Computed values

SevenNet-0 (machine-learned potential) run on CdNi2O4 in Fd-3m, +1.5% equibiaxial strain in (110) finished: strain energy = -0.717 meV/atom, mean in-plane stress (negative in compression) = 1.792 GPa